Simulation summary

| formula | symmetry | case | method | remark | hole mass (harmonic mean over directions) [m_e] |
|---|---|---|---|---|---|
| MgZnSeTe | R3m | - | GLLB-SC | - | 0.287 |
| CdNaAgSnSe4 | C2 | 2 GPa | DFT (r2SCAN) | doubtful | 0.690 |
| W2MoO6 | P3m1 | - | rVV10 | doubtful: the gap is so narrow that the bands may be inverted | 0.491 |
| ordered Sn0.5Ge0.5O | P4/nmm | biaxially strained by -0.8% in the (001) plane | LDA (VWN) | - | 1.224 |